Relaxed structures from a DFT study of cleavage through a sheet of Cr on Ti sites in the (100) plane of TiN (Fm-3m); 2.79 Cr per nm² or 1 per 4 primitive cells of the plane, neutral cell, cut between atomic planes 2.12 Å apart, with Ti and N outermost on both sides

They can include metastable forms, forms that only their symmetry keeps from distorting, and reference structures, such as a clean host or a free molecule. Many lattices were held, and may come from another functional. Learned potentials proposed many of the starting structures, and made any amorphous part.

A slab (1 Cr, 24 N and 23 Ti atoms, net moment 2.9 μB), relaxed in r2SCAN with the first 16 atoms held:
48
Lattice="5.9841 0 0 0 5.9841 0 0 0 23.1" pbc="T T F"
N 1.497 1.495 10.481
N 4.489 1.495 10.481
Ti 0.001 2.991 10.481
Ti 2.993 2.991 10.481
N 1.497 4.488 10.481
N 4.489 4.488 10.481
Ti 0.001 5.984 10.481
Ti 2.993 5.984 10.481
Ti 1.497 1.495 12.597
Ti 4.489 1.495 12.597
N 0.001 2.991 12.597
N 2.993 2.991 12.597
Ti 1.497 4.488 12.597
Ti 4.489 4.488 12.597
N 0.001 5.984 12.597
N 2.993 5.984 12.597
N 1.497 1.495 6.209
N 4.489 1.495 6.194
N 1.497 4.488 6.194
N 4.489 4.488 6.214
Ti 0.002 0.001 6.37
Ti 2.992 0.001 6.37
Ti 0.002 2.99 6.37
Ti 2.992 2.99 6.37
Ti 1.497 1.495 8.391
Ti 4.489 1.495 8.366
N 0.001 2.992 8.357
N 2.993 2.992 8.357
Ti 1.497 4.488 8.366
Ti 4.489 4.488 8.394
N 0.001 5.983 8.357
N 2.993 5.983 8.357
N 1.497 1.495 14.743
N 4.489 1.495 14.732
Ti 3.021 3.02 14.697
Ti 5.957 3.02 14.697
N 1.497 4.488 14.732
N 4.489 4.488 14.695
Ti 3.021 5.955 14.697
Ti 5.957 5.955 14.697
Ti 1.497 1.495 16.709
Ti 4.489 1.495 16.712
Ti 1.497 4.488 16.712
N 0.02 0.018 16.864
N 2.974 0.018 16.864
N 0.02 2.972 16.864
N 2.974 2.972 16.864
Cr 4.489 4.488 16.895

A periodic cell of the crystal with a sheet of the guest (CrTi23N24), relaxed in r2SCAN:
{"group": "P4/mmm", "cell": {"a": 5.984, "c": 12.688}, "sites": [["Cr", "1d", 0.5, 0.5, 0.5], ["N", "1a", 0, 0, 0], ["N", "1c", 0.5, 0.5, 0], ["N", "2f", 0, 0.5, 0], ["N", "2g", 0, 0, 0.3338], ["N", "2h", 0.5, 0.5, 0.3328], ["N", "4i", 0, 0.5, 0.3346], ["N", "4k", 0.2491, 0.2491, 0.5], ["N", "8r", 0.2498, 0.2498, 0.1673], ["Ti", "1b", 0, 0, 0.5], ["Ti", "2e", 0, 0.5, 0.5], ["Ti", "2g", 0, 0, 0.1664], ["Ti", "2h", 0.5, 0.5, 0.1628], ["Ti", "4i", 0, 0.5, 0.1691], ["Ti", "4j", 0.2508, 0.2508, 0], ["Ti", "8r", 0.2531, 0.2531, 0.3353]]}

A periodic cell of the crystal with a sheet of the guest (CrTi23N24, net moment 1.7 μB), relaxed in r2SCAN:
{"group": "P4/mmm", "cell": {"a": 5.984, "c": 12.707}, "sites": [["Cr", "1d", 0.5, 0.5, 0.5], ["N", "1a", 0, 0, 0], ["N", "1c", 0.5, 0.5, 0], ["N", "2f", 0, 0.5, 0], ["N", "2g", 0, 0, 0.3348], ["N", "2h", 0.5, 0.5, 0.3353], ["N", "4i", 0, 0.5, 0.3338], ["N", "4k", 0.2531, 0.2531, 0.5], ["N", "8r", 0.2503, 0.2503, 0.1666], ["Ti", "1b", 0, 0, 0.5], ["Ti", "2e", 0, 0.5, 0.5], ["Ti", "2g", 0, 0, 0.1689], ["Ti", "2h", 0.5, 0.5, 0.1647], ["Ti", "4i", 0, 0.5, 0.1677], ["Ti", "4j", 0.2503, 0.2503, 0], ["Ti", "8r", 0.2477, 0.2477, 0.333]]}
